## Al$_{2}$Mo$_{3}$W$_{3}$ (R32)
DFT-PBEsol results
DOS near E$_{F}$ (about ±0.4 eV): 0.399 states/eV per atom

## delafossite AgAlO$_{2}$ (R$\bar{3}$m), Au substituting for Ag (AuAg), substituted fraction x = 1/7
mBEEF results
remark: doubtful: it includes the strain energy of another functional's geometry
energy of substitution: 0.2 eV

## Cu17In2 (R-3m)
DFT-PBEsol results
cell length a: 8.260 Å
cell parameter along the c axis: 12.33 Å

## AgPdY$_{2}$ (P4/mmm), (110) face, d$_{slab}$ = 9.9 Å
DFT-PBEsol results
surface energy per unit area: 1.1 J m-2